DFT results

* trigonal Mn3LiSe2S4 [No. 164]: r²SCAN+rVV10 distance between the nearest manganese and sulfur atoms 2.37 Å, distance between the nearest manganese and selenium atoms 2.47 Å, distance between the nearest lithium and sulfur atoms 2.57 Å
* Ca2MgIr4P3 [P-4m2]: r²SCAN distance between the nearest iridium and phosphorus atoms 2.24 Å, distance between the nearest magnesium and iridium atoms 2.53 Å, distance between the nearest calcium and iridium atoms 3.03 Å
* orthorhombic La2NTe [No. 66]: r²SCAN+rVV10 distance between the nearest lanthanum and nitrogen atoms 2.33 Å, distance between the nearest lanthanum and tellurium atoms 3.35 Å
* tetragonal GaZnBa4 [No. 123]: r²SCAN+rVV10 distance between the nearest barium and gallium atoms 3.46 Å, distance between the nearest barium and zinc atoms 3.47 Å
* tetragonal Ca4Sr2As3F2 [No. 139]: r²SCAN distance between the nearest calcium and fluorine atoms 2.37 Å, distance between the nearest strontium and fluorine atoms 2.54 Å, distance between the nearest calcium and arsenic atoms 2.98 Å, distance between the nearest strontium and arsenic atoms 3.18 Å
* monoclinic Zn11AuSc [No. 12]: r²SCAN smallest zinc–zinc separation d_min 2.51 Å, distance between the nearest gold and zinc atoms 2.56 Å, distance between the nearest scandium and zinc atoms 3.09 Å
* tetragonal AuCuCaGe2 [No. 119]: r²SCAN smallest germanium–germanium separation d_min 2.45 Å, distance between the nearest gold and germanium atoms 2.54 Å, distance between the nearest copper and germanium atoms 2.54 Å, distance between the nearest calcium and germanium atoms 3.25 Å
* monoclinic AgPt2RhBa8 [No. 10]: r²SCAN distance between the nearest barium and rhodium atoms 3.07 Å, distance between the nearest barium and platinum atoms 3.13 Å, distance between the nearest barium and silver atoms 3.32 Å
* rhombohedral NpY3K3Se8 [No. 166]: r²SCAN+rVV10 distance between the nearest neptunium and selenium atoms 2.84 Å, distance between the nearest yttrium and selenium atoms 2.87 Å, distance between the nearest potassium and selenium atoms 3.28 Å
* orthorhombic Ni3Zr2P3 [No. 62]: r²SCAN distance between the nearest nickel and phosphorus atoms 2.19 Å, distance between the nearest zirconium and phosphorus atoms 2.61 Å
* tetragonal SnTi4Sb2 [No. 122]: r²SCAN distance between the nearest titanium and antimony atoms 2.80 Å, distance between the nearest titanium and tin atoms 2.84 Å
* tetragonal Sn4PdRh3Sr2 [No. 115]: r²SCAN distance between the nearest rhodium and tin atoms 2.61 Å, distance between the nearest palladium and tin atoms 2.65 Å, distance between the nearest strontium and rhodium atoms 3.45 Å
* Ca3MnO4 [Pmmm]: r²SCAN+U distance between the nearest manganese and oxygen atoms 2.29 Å, distance between the nearest calcium and oxygen atoms 2.32 Å
* KSrCrBr6 [P-31c]: r²SCAN+U+rVV10 distance between the nearest chromium and bromine atoms 2.53 Å, distance between the nearest strontium and bromine atoms 3.03 Å, distance between the nearest potassium and bromine atoms 3.22 Å
* monoclinic Nb2Ti2Zr [No. 13]: r²SCAN smallest niobium–niobium separation d_min 2.64 Å, distance between the nearest titanium and niobium atoms 2.70 Å, distance between the nearest zirconium and titanium atoms 2.85 Å
* monoclinic Y4SbTeSe2 [No. 10]: r²SCAN+rVV10 distance between the nearest yttrium and selenium atoms 2.86 Å, distance between the nearest yttrium and antimony atoms 3.03 Å, distance between the nearest yttrium and tellurium atoms 3.09 Å
* trigonal Ga2AgPd2Sc [No. 164]: r²SCAN distance between the nearest palladium and gallium atoms 2.54 Å, distance between the nearest palladium and silver atoms 2.89 Å, distance between the nearest scandium and silver atoms 2.93 Å
* NiPt12O16 [P-1]: r²SCAN+U distance between the nearest platinum and oxygen atoms 1.97 Å, distance between the nearest nickel and oxygen atoms 2.13 Å
* Sc3Cu2Zn7 [R-3m]: r²SCAN distance between the nearest copper and zinc atoms 2.49 Å, smallest zinc–zinc separation d_min 2.53 Å, distance between the nearest scandium and copper atoms 2.96 Å, distance between the nearest scandium and zinc atoms 2.97 Å
* monoclinic HgPuO8Te2 [No. 12]: r²SCAN+rVV10 distance between the nearest plutonium and oxygen atoms 1.76 Å, distance between the nearest tellurium and oxygen atoms 1.88 Å, distance between the nearest mercury and oxygen atoms 2.05 Å
* rhombohedral CrTl2RbBr6 [No. 148]: r²SCAN+U+rVV10 distance between the nearest chromium and bromine atoms 2.52 Å, distance between the nearest rubidium and bromine atoms 3.30 Å, distance between the nearest thallium and bromine atoms 3.30 Å
* Ni3B [Cmcm]: r²SCAN distance between the nearest nickel and boron atoms 2.01 Å
* tetragonal CaSrCs2Sb2 [No. 115]: r²SCAN+rVV10 distance between the nearest calcium and antimony atoms 3.24 Å, distance between the nearest strontium and antimony atoms 3.24 Å, distance between the nearest cesium and antimony atoms 3.86 Å
* Cs2RbTl3I6 [C2/m]: r²SCAN+rVV10 distance between the nearest thallium and iodine atoms 3.49 Å, distance between the nearest rubidium and iodine atoms 3.65 Å, distance between the nearest cesium and iodine atoms 3.76 Å
* C7H9ClN4O2 [P-1]: r²SCAN+rVV10 distance between the nearest carbon and hydrogen atoms 1.09 Å, distance between the nearest oxygen and nitrogen atoms 1.23 Å, distance between the nearest carbon and nitrogen atoms 1.30 Å, smallest carbon–carbon separation d_min 1.40 Å, distance between the nearest carbon and chlorine atoms 1.73 Å
* tetragonal Ga3Zn4PtSr2 [No. 115]: r²SCAN distance between the nearest zinc and gallium atoms 2.55 Å, distance between the nearest platinum and zinc atoms 2.56 Å, distance between the nearest strontium and zinc atoms 3.32 Å
* Sc3MgN [Cm]: r²SCAN distance between the nearest scandium and nitrogen atoms 2.20 Å, distance between the nearest scandium and magnesium atoms 3.18 Å
* CuSc2SbO6 [R3]: r²SCAN distance between the nearest antimony and oxygen atoms 1.96 Å, distance between the nearest copper and oxygen atoms 2.01 Å, distance between the nearest scandium and oxygen atoms 2.07 Å
* monoclinic MnCoMgO4 [No. 10]: r²SCAN+U distance between the nearest manganese and oxygen atoms 1.90 Å, distance between the nearest magnesium and oxygen atoms 2.08 Å, distance between the nearest cobalt and oxygen atoms 2.12 Å
* K2PtCl6-type Rb2TeCl6: r²SCAN+rVV10 distance between the nearest tellurium and chlorine atoms 2.54 Å, distance between the nearest rubidium and chlorine atoms 3.59 Å
* CsCuPaTe3 [Cmcm]: r²SCAN+rVV10 distance between the nearest copper and tellurium atoms 2.63 Å, distance between the nearest protactinium and tellurium atoms 3.04 Å, distance between the nearest cesium and tellurium atoms 3.77 Å
* monoclinic NpLiF6 [No. 12]: r²SCAN+U distance between the nearest lithium and fluorine atoms 2.00 Å, distance between the nearest neptunium and fluorine atoms 2.07 Å